Calculated properties

MoTaC₂ (P6₃/mmc, No. 194) was studied in GGA-PBEsol, where its formation energy from the elements equals -0.2 eV per atom.

Within PET-OMAD-S (machine-learned potential), Sc₂YN₃ (Immm, No. 71) is found to have a formation energy from the elements of -2.0 eV per atom.

Within WC, K₆OTe₂ (Fm3̄m, No. 225) (remark: doubtful: it includes the strain energy of another functional's geometry) is found to have a formation energy from the elements of -1.0 eV per atom.

Y₂Cu₃Si (R3̄m, No. 166) was studied in DFT-LDA, where its formation energy from the elements equals -0.4 eV per atom.